{"formula": "Sr2LiAsO", "sg": "P4/mmm", "xc": "PBEsol", "volume [Å³ per atom]": 20.6}
{"formula": "ordered InP0.25Sb0.75", "sg": "Amm2", "xc": "PET-OMAD-S (machine-learned potential)", "elastic Debye temperature [K]": 201.9}